Calculations on an O atom (bonded to C; one of 3 alike) of intact adsorbed dicobalt hexacarbonyl tert-butylacetylene on hydroxyl-covered monoclinic HfO2(-111) with OH densities of 2.3 nm⁻² (terminal) and 2.3 nm⁻² (bridging) (surface coverage 0.76 nm⁻²) with r2SCAN ΔSCF on r2SCAN+rVV10 geometries (remark: not checked against measurements; less sure, as electrons probably drifted into a level that the hole pulls down) yield a core-level O 1s binding-energy shift (relative to O bonded to C in gaseous CCTBA) of -0.22 eV and a final-state (screening) part of the O 1s shift (relative to O bonded to C in gaseous CCTBA) of -0.86 eV.
Calculations on the intermediate in the aqueous cleavage of the Si-N bond of SiF3-NHSiH3 (a cluster model of silicon nitride) by water (no further explicit waters, etchant at 1 mol/L, associative path; at this point: adduct) with ωB97M-V/SMD//B3LYP-D4 yield a WBI of the Si–N bond to the leaving group of 0.43, an IAO partial charge of the central Si of 2.02 e, an IAO charge q(N) of the leaving atom of -0.95 e and a Wiberg bond index of the newly formed Si–O bond of 0.73.